First-principles data

[SevenNet-0 (machine-learned potential)] antifluorite Li2Se (space group Fm-3m), As_Se, 1 out of 16: substitution energy = 1.9 eV
[PET-OMat-S (machine-learned potential)] ordered Ge0.5Si0.5O2 (space group Cmmm): average volume per atom = 9 Å^3/atom
[DFT-r2SCAN] ordered Sn0.5Ge0.5S(010) slab (space group Cm), 7.7-Å-thick slab: calculated Eg = 0.9 eV
[DFT-PBEsol] fct FePt(110) slab, 5.7-Å-thick slab: total magnetic moment per atom = 1.8 μB/atom